Computed values

Crystal; Case; Theory; Remark; Result
(Y, Ta)-codoped t-ZrO2 (P42/nmc) with dopants on 3.12% and 3.12% of cation sites, respectively; unstressed, disorder represented by a single Zr30YTaO64 quasirandom cell; r2SCAN meta-GGA; not checked against measurements; average ion-clamped dielectric constant ε_∞ 5.06
reaction of Si(OSiH3)2Cl–OSiH3 (model compound for SiO2) with HF and the H3O⁺ ion that cleaves the Si–O linkage in water; 3 additional explicit water molecules, 1 M preassociated etchant, associative pathway; ωB97M-V/SMD//B3LYP-D4; this method missed its lab check; "contribution of the gas-phase electronic energy to Δ‡G at T = 25 °C 15.4 kJ mol⁻¹; continuum solvation component of the Gibbs free energy barrier at 25 °C -30.2 kJ mol⁻¹; zero-point correction to the Gibbs free energy barrier at 25 °C 17.1 kJ mol⁻¹; thermal enthalpy contribution to ΔG‡ at 25 °C -3.1 kJ mol⁻¹; −TΔ‡S (25 °C) 69.5 kJ mol⁻¹"
amorphous SiO2 with 4.1 OH/nm²; "reaction O-H* + MoO2Cl2 → O-MoO2Cl* + HCl at a full inhibitor layer of acetic acid (bound by AcOH + OH* → C2H3O2* + H2O; 3.4 per nm²), less one molecule per cell,, at a gas pressure of 10 Pa, in a 1.45 nm² simulation cell"; transition-state theory on rev-vdW-DF2//r2SCAN+rVV10; "not checked against measurements; one patch of a glass that a learned potential made; the separated products may be too high; the slab has a lower form; with estimated vibrations"; "Arrhenius desorption energy E_des of the gaseous product, T = 400 °C 0.30 eV; log10 of the desorption rate constant of the gaseous product in s⁻¹ at 400 °C 13.1"
amorphous Ga-Zn oxide (Ga:Zn = 1:2); nearest metal to an H on metal at interstitial H (charge -1); r2SCAN ΔSCF; "not checked against measurements; a learned potential made the glass; without the cell's charged background, about 0.2 eV higher per unit of positive charge; some sites include a lasting rearrangement of the glass; most sites probably have a lower form"; "average Zn 2p binding energy shift for 6 sites occupied by Zn, with respect to the Zn average in the defect-free film -0.01 eV; lower end of the range of Zn 2p binding-energy shifts ΔE_b at 6 Zn sites (zero at the Zn mean of the film without defects) -0.37 eV; Zn 2p binding energy minus its mean over Zn atoms in the defect-free film, highest of 6 sites where the atom in question is Zn 0.50 eV"